* K<sub>3</sub>RbAg<sub>2</sub>Bi<sub>2</sub> in Pm, #6: r²SCAN mean bond length at the K site for 15-fold coordination 4.000 angstrom
* KNa2RbAg2Bi2 in Pm: r²SCAN mean bond length at the K site for 15-fold coordination 3.847 angstrom, mean bond length at the Na site for 15-fold coordination 3.859 angstrom